First-principles data

[HSE06 at r2SCAN's lattice] β-Ga2O3, Be_Ga–Sn_Ga pair, charge state 0, occupying a 4-coordinated and a 6-coordinated Ga site, Cs point symmetry: average distance between the defect Be atom and 3 neighboring O atoms = 1.641 angstrom